Task: estimate the DFT (PBE) result for LaScO₃ in No. 156.
Answer: hole effective mass (harmonic mean over directions) 1.924 m_0

Task: estimate the DFT (r2SCAN) result for Ga₇Te₁₀ in No. 155.
Answer: hole effective mass (harmonic mean over directions) 2.088 m_0